Crystal; System; Theory; Remark; Result
Mo-on-Mo(110) thermal ALD with a Mo(C5H5)(allyl)(CO)2 dose ahead of each H2O dose; doses: 10 Pa for 2 s then 100 Pa for 10 s, with 5 s purges; a mean-field microkinetic model on RPBE//rev-vdW-DF2 (worse than guessing on published processes); "this model missed its lab check; the precursor already loosens a ligand as it lands; the model has no sink for the precursor's carbon, so any that stays limits growth; saturation is unsure, as dense layers rebuild the surface; no growth of Mo, with solid C favoured; that may be false, as this functional puts deposition too far uphill"; "net Mo gain per ALD cycle at a substrate temperature of 100 °C 0.00 atoms/nm²; net Mo gain per ALD cycle at a substrate temperature of 200 °C 0.00 atoms/nm²; net Mo gain per ALD cycle at a substrate temperature of 300 °C 0.00 atoms/nm²; net Mo gain per ALD cycle at a substrate temperature of 400 °C 0.078 atoms/nm²"
Mo3Si thermal ALD with alternating Mo(CO)6 and SiH2Cl2 pulses, Mo(CO)6 first, on Si-terminated Mo3Si(110); doses: 10 Pa for 2 s then 100 Pa for 10 s, with 5 s purges; a mean-field microkinetic model on optB88-vdW//rev-vdW-DF2 (worse than guessing on published processes); "this model missed its lab check; growth from the precursor alone may be false; the model has no sink for the precursor's carbon, so any that stays limits growth; no growth of Mo3Si; that may be false, as this functional puts deposition too far uphill"; "net Mo gain per ALD cycle at a substrate temperature of 100 °C 0.00 atoms/nm²; net Si gain per ALD cycle at a substrate temperature of 100 °C 0.00 atoms/nm²; net Mo gain per ALD cycle at a substrate temperature of 200 °C 0.0052 atoms/nm²; net Si gain per ALD cycle at a substrate temperature of 200 °C 0.010 atoms/nm²; net Mo gain per ALD cycle at a substrate temperature of 300 °C 0.018 atoms/nm²; net Si gain per ALD cycle at a substrate temperature of 300 °C 0.035 atoms/nm²"
MoSi2 thermal ALD (Mo((CH3)3CN)2(N(CH3)2)2/purge/SiH3N(CH3)2/purge) on tetragonal MoSi2(112) with Si termination; doses: 10 Pa for 2 s then 100 Pa for 10 s, with 5 s purges; a mean-field microkinetic model on r2SCAN+rVV10//rev-vdW-DF2 (worse than guessing on published processes); "this model missed its lab check; growth from the precursor alone may be false; the model has no sink for the precursor's carbon, so any that stays limits growth; saturation is unsure, as dense layers rebuild the surface; no growth of MoSi2, with solid Si3N4 favoured; that may be false, as this functional puts deposition too far uphill"; "net Mo gain per ALD cycle at a substrate temperature of 100 °C 0.00 atoms/nm²; net Si gain per ALD cycle at a substrate temperature of 100 °C 0.00 atoms/nm²"